{"compound": "Zn2SSe", "space_group": "I-42d", "method": "PBEsol", "density [g/cm³]": 4.836, "mean distance to the nearest neighbour [Å]": 2.354, "lattice constant a [Å]": 5.498, "lattice constant c [Å]": 10.99, "mean distance from Zn to its 4 nearest neighbours [Å]": 2.381}
{"compound": "Ni2Al3", "space_group": "I4/mmm", "method": "r²SCAN", "density [g/cm³]": 5.298, "mean distance to the nearest neighbour [Å]": 2.457, "mean distance from Ni to its 12 nearest neighbours [Å]": 2.641, "experiment": "Ni2Al3 (P-3m1): density 4.9 g/cm³"}
{"compound": "monoclinic Cu2GeS3", "method": "r²SCAN", "density [g/cm³]": 4.481, "mean distance to the nearest neighbour [Å]": 2.247, "lattice constant a [Å]": 6.423, "lattice constant b [Å]": 11.21, "lattice constant c [Å]": 6.444, "β of the conventional cell [°]": 109.0, "experiment": "density 4.36 g/cm³, a = 5.3 Å (on the paper's own axes)"}
{"compound": "Sc3NdO8", "space_group": "Cm, #8", "method": "PBEsol", "density [g/cm³]": 4.966, "mean distance to the nearest neighbour [Å]": 1.899, "lattice constant a [Å]": 12.85, "lattice constant b [Å]": 3.535, "lattice constant c [Å]": 6.544, "β of the conventional cell [°]": 113.7}
{"compound": "Ga4Si2SeS", "space_group": "I-4", "method": "HSE06", "density [g/cm³]": 4.122, "mean distance to the nearest neighbour [Å]": 2.413, "lattice constant a [Å]": 5.618, "lattice constant c [Å]": 11.38, "mean distance from S to its 4 nearest neighbours [Å]": 2.463, "mean distance from Se to its 4 nearest neighbours [Å]": 2.546}
{"compound": "Fr2NiHF3", "space_group": "Fmm2", "method": "HSE06", "density [g/cm³]": 5.218, "mean distance to the nearest neighbour [Å]": 2.104, "lattice constant a [Å]": 8.247, "lattice constant b [Å]": 9.433, "lattice constant c [Å]": 9.208, "mean distance from H to its nearest neighbour [Å]": 1.480}
{"compound": "SnScGe2", "space_group": "Cmcm, #63", "method": "r²SCAN", "density [g/cm³]": 6.232, "mean distance to the nearest neighbour [Å]": 2.786, "lattice constant a [Å]": 5.962, "lattice constant b [Å]": 10.12, "lattice constant c [Å]": 5.459, "mean distance from Ge to its 12 nearest neighbours [Å]": 3.105}
{"compound": "Ir5RhSn8", "space_group": "P1", "method": "PBEsol", "density [g/cm³]": 12.09, "mean distance to the nearest neighbour [Å]": 2.661, "lattice constant a [Å]": 6.583, "lattice constant b [Å]": 6.913, "lattice constant c [Å]": 6.918, "mean distance from Rh to its 8 nearest neighbours [Å]": 2.748}